Simulation summary

1. MnFe₃Ni₂ (P4/mmm, No. 123), Ni-site Cu, 25% Cu: LAK electronic density of states near the Fermi level (within about 0.4 eV) 0.421 states/eV per atom, near-E_F spin polarization -30.28 %, M_tot per cell 25.15 Bohr magnetons, largest atomic spin magnetic moment 3.154 Bohr magnetons